[DFT (r2SCAN)] hexagonal Al5Fe2 in P6_3/mmc, hexagonal, (10-11) surface: specific surface energy = 1.65 J/m²
[DFT (r2SCAN)] orthorhombic AlInP2 in Pna2_1, orthorhombic, (100) surface: specific surface energy = 0.77 J/m²
[DFT (r2SCAN)] monoclinic Rb4S7Sc14Se14 in C2/m, monoclinic, (001) surface: specific surface energy = 0.30 J/m²
[r2SCAN+rVV10] Ca7Cd4Sb4Te5 in P-3m1, (11-20) surface: specific surface energy = 0.72 J/m²
[DFT (r2SCAN)] monoclinic Lu8O11 in Cc, monoclinic, (11-1) surface: specific surface energy = 1.28 J/m²
[r2SCAN+rVV10] triclinic F6N2O7S3 in P1, triclinic, (011) surface: specific surface energy = 0.11 J/m²
[DFT (r2SCAN)] hexagonal C3SiTa4 in P6_3/mmc, hexagonal, (10-10) surface: specific surface energy = 2.14 J/m²
[DFT (r2SCAN)] RhPdAuIn2 in Cmmm, (511) surface: specific surface energy = 0.95 J/m²
[DFT (r2SCAN)] orthorhombic GaMnN2 in Pna2_1, orthorhombic, (100) surface: specific surface energy = 1.25 J/m²
[DFT (r2SCAN)] orthorhombic Cr2O5V in Cmcm, orthorhombic, (100) surface: specific surface energy = 1.10 J/m²
[DFT (r2SCAN)] rhombohedral LiN2Ta in R-3m, rhombohedral, (10-17) surface: specific surface energy = 1.06 J/m²
[DFT (r2SCAN)] orthorhombic MgS in Pnma, orthorhombic, (102) surface: specific surface energy = 0.55 J/m²
[r2SCAN+rVV10] Y2Mg3ONSe3Br in P21/m, (101) surface: specific surface energy = 0.80 J/m²
[DFT-PBEsol] monoclinic GeNi3Zr4 in Pm, monoclinic, (10-2) surface, ISPIN = 1: specific surface energy = 1.92 J/m²
[DFT (r2SCAN)] KHf2S4 in Pmmn, (010) surface: specific surface energy = 0.32 J/m²
[DFT (r2SCAN)] CaIn2O4 in Fd-3m, (100) surface: specific surface energy = 1.06 J/m²
[DFT (r2SCAN)] Zn7Mo16TcO56 in P1, (010) surface: specific surface energy = 0.21 J/m²
[DFT (r2SCAN)] monoclinic Gd2O15W4 in P2_1/c, monoclinic, (100) surface: specific surface energy = 0.56 J/m²
[r2SCAN+rVV10] CuAu-ordered CuGaS2 in P-4m2, tetragonal, (001) surface (remark: may be polar): specific surface energy = 1.63 J/m²
[r2SCAN+rVV10] monoclinic HfNb3Se2 in C2/m, monoclinic, (001) surface: specific surface energy = 0.98 J/m²
[r2SCAN+rVV10] orthorhombic Ge2Os in Cmce, orthorhombic, (110) surface: specific surface energy = 1.36 J/m²
[DFT (r2SCAN)] monoclinic C4Lu4Ta in C2/m, monoclinic, (100) surface: specific surface energy = 1.20 J/m²
[DFT (r2SCAN)] GaVO2 in R-3m, (01-15) surface: specific surface energy = 1.09 J/m²
[DFT (r2SCAN)] ferroelectric LiO3Ta in R3c, rhombohedral, (01-15) surface: specific surface energy = 1.37 J/m²
[DFT-PBEsol] orthorhombic Mo2N3 in Cmcm, orthorhombic, (041) surface: specific surface energy = 1.49 J/m²
[DFT (r2SCAN)] orthorhombic Hf6MnOs5 in Immm, orthorhombic, (001) surface, ISPIN = 1: specific surface energy = 2.92 J/m²
[DFT (LDA)] orthorhombic GeNi2Si in Pmn2_1, orthorhombic, (001) surface, ISPIN = 1: specific surface energy = 1.92 J/m²
[DFT (r2SCAN)] K2NiF4-type HfO4Sr2, (100) surface: specific surface energy = 1.04 J/m²
[DFT (r2SCAN)] orthorhombic Al5GeTi2 in Cmmm, orthorhombic, (001) surface: specific surface energy = 1.54 J/m²
[DFT (r2SCAN)] hexagonal In3N4Ta9 in P6_3/mcm, hexagonal, (0001) surface: specific surface energy = 0.77 J/m²
[r2SCAN+rVV10] LiNbSeS in P63mc, (10-10) surface: specific surface energy = 1.55 J/m²
[DFT (r2SCAN)] monoclinic Ag15B8CuGa8O32 in C2, monoclinic, (110) surface: specific surface energy = 0.92 J/m²